First-principles data

According to r2SCAN+rVV10, the band of the rock of BH2 bonded to Ge (one mode per cell) at the reacting site after the step BH3(g) → BH2* + H* (at neighbouring atoms of two dimers in one row (bare Si and bare Ge)) on adsorbate-free Si(001)-(2x1) (2.4 nm² cell) (remark: not checked against measurements; this method's intensities are noisy on Si and Ge, and weak ones by twofold or more; the product may have lower forms) has an infrared intensity per cell for polarization perpendicular to the surface of 0.2 km/mol.